Simulation summary

* Mn3Au3O8 (space group R32): PBEsol ΔEf -0.8 eV per atom